First-principles data

Within detailed balance with unit sticking on optB88-vdW//rev-vdW-DF2, SiH3I adsorbed on Si-terminated tetragonal WSi2(112) (remark: the same calculation in rev-vdW-DF2 missed its lab check on binding energies) is found to have a log10 of the rate constant for desorption in s⁻¹ at 200 °C of 10.3, a log10 of the rate constant for desorption in s⁻¹ at 300 °C of 11.1 and a log10 of the rate constant for desorption in s⁻¹ at 400 °C of 11.7.
NO/Mo3Si(110) (Si-terminated) was studied in detailed balance with unit sticking on RPBE//rev-vdW-DF2 (remark: the same calculation in rev-vdW-DF2 missed its lab check on binding energies), where its log10 of the rate constant for desorption in s⁻¹ at 200 °C equals -2.9, its log10 of the rate constant for desorption in s⁻¹ at 300 °C equals 0.4 and its log10 of the rate constant for desorption in s⁻¹ at 400 °C equals 2.7.